According to hybrid DFT (HSE06), interstitial Ag (Ag_i) diffusion in Ge (1+ charge state) has a migration barrier (in all three dimensions) of 0.32 eV.
At the r2SCAN with HSE06 band edges level, the V_Ge defect in tetragonal Ge3O4 (P4_2/mbc) (Wyckoff site 8h, x = 0.15, y = 0.17, z = 0, growth conditions giving the lowest defect formation energy) (remark: further charges may be stable) shows a formation energy with Fermi level in mid gap of 0.81 eV.
At the r2SCAN with HSE06 band edges level, the H_i defect in hexagonal Sr3GaN3 (P6_3/m) shows a transition level above valence band (+1/0) of 1.41 eV and a transition level below conduction band (+1/0) of 0.02 eV.
According to DFT (r2SCAN), a neutral Ni vacancy in ScNi2Si2 (I4/mmm) (Ni-rich) has a formation energy of 1.47 eV.
According to DFT (r2SCAN), the (101) surface of Ba3SiO5 (I4/mcm) (ending in half a plane of O over O and Ba) has a filled surface states above valence top of 0.10 eV, an empty surface states below conduction bottom of 0.93 eV and a tensile surface stress averaged over directions of 0.4 N/m.
At the r2SCAN+U level, a (11-1) slab of monoclinic Fe(SO4)F (C2/c) (terminated by O over S, O and 2 O) shows a surface energy of 0.48 J/m2.
According to hybrid DFT (HSE06), the N_O defect in orthorhombic MgZn2O3 (Imm2) (Wyckoff 4d, x = 0, y = 0.17, z = 0.75) has a transition level above valence band (+1/0) of 0.38 eV, a transition level below conduction band (+1/0) of 2.82 eV, a transition level above valence band (0/-1) of 2.03 eV and a transition level below conduction band (0/-1) of 1.18 eV.
At the hybrid DFT (HSE06) level, the Al_Ge defect in alpha-Ge3N4 (Wyckoff 6c, x = 0.09, y = 0.83, z = 0.3) (remark: further charges may be stable) shows a transition level above valence band (0/-1) of 0.74 eV and a transition level below conduction band (0/-1) of 3.06 eV.
At the hybrid DFT (HSE06) level, a (130) slab of orthorhombic SrBiO2Br (Cmcm) (terminated by BiO2Br over Sr, from the bulk band edges) shows an electron affinity of 1.56 eV.
At the DFT (r2SCAN) level, the (Mg_In + Mo_In) complex in cubic In2O3 shows a transition level above valence band (+2/+1) of 1.45 eV.
According to hybrid DFT (HSE06), a (100) slab of monoclinic TlNdP2S7 (P2_1/c) (terminated by Tl over 2 S, from the bulk band edges) (remark: 4f levels left out) has an ionization energy of 6.42 eV.
According to r2SCAN+rVV10, a random alloy of Ge0.875Fe0.125Se2 (I-42d) has a volume of 26.4 Å³/atom.